DFT results

L12 MgAg3 (space group Pm-3m, #221) by r²SCAN -> rms displacement along one axis at 0 K (Mg) 0.061 Å, rms displacement along one axis at 0 K (Ag) 0.042 Å
Ba2RhNbO6 (space group P63/mmc, #194) by r²SCAN -> rms displacement at 298 K (O, c) 0.083 Å, rms displacement at 298 K (O, perpendicular to c) 0.083 Å
BaSi2B2O8 (space group Pnma), at 300 K by r²SCAN -> frequency below which heat is carried in 100 nm grains (50%) 77 cm-1, frequency below which heat is carried in 100 nm grains (90%) 428 cm-1
chalcopyrite CuInS2 (space group I-42d) by r²SCAN -> rms displacement along one axis (S, 0 K) 5.1 pm, rms displacement along one axis (S, 300 K) 9.9 pm, rms displacement along one axis (Cu, 0 K) 5.5 pm, rms displacement along one axis (Cu, 300 K) 13.1 pm, rms displacement along one axis (In, 0 K) 4.1 pm, rms displacement along one axis (In, 300 K) 10.3 pm
Ni2PdO4 (space group Cmmm), at 600 K by r2SCAN+U -> lattice thermal conductivity 8.0 W/(m K), isotopically pure lattice thermal conductivity 8.1 W/(m K), lattice thermal conductivity in 100 nm grains 5.6 W/(m K), lattice thermal diffusivity 2.2 mm²/s, isochoric heat capacity 3.61 MJ/(m³ K), heat capacity weighted anharmonic linewidth percent of frequency 4.0
SrZnZr2N4 (space group Cmcm, #63) by r²SCAN -> rms displacement at 298 K (Sr, a) 0.066 Å, rms displacement at 298 K (Sr, b) 0.066 Å, rms displacement at 298 K (Sr, c) 0.099 Å, rms displacement at 298 K (Zn, a) 0.066 Å, rms displacement at 298 K (Zn, b) 0.068 Å, rms displacement at 298 K (Zn, c) 0.058 Å
Ta2O5 (tantalum pentoxide) (space group Cm, #8) by r²SCAN -> refractive indices for light polarised (at θ = 51° from z and φ = 0° from x) 2.104, refractive indices for light polarised (along b) 2.185, refractive indices for light polarised (at θ = 39° from z and φ = 180° from x) 2.300 [experimental value: Ta2O5 (phase not stated): refractive index = 2.24 (single crystal, at 514.5 nm)]
Fe2(SeO4)3 (space group R-3), at 300 K by r2SCAN+U -> frequency below which heat is carried in 100 nm grains (50%) 58 cm-1, frequency below which heat is carried in 100 nm grains (90%) 216 cm-1